Compound & System & Method & Remark & Energy of the parent bulk crystal relative to the bulk monoclinic (P21/c) phase [meV per cation] \\
\hline
unsupported (100) nanosheet comprising 2 cationic layers of c-HfO$_{2}$ (Fm-3m) & clean surface, symmetry-constrained & HSE06 on r2SCAN+rVV10 geometries & not checked against measurements & 237.2 \\